When MgZnCdSeTe2 [C2, monoclinic] is calculated with N12-SX (remark: doubtful: it includes the strain energy of another functional's geometry), the mixing enthalpy with respect to Imm2 MgZn2SeTe2 and Imm2 MgCd2SeTe2 is 1.003 meV/atom.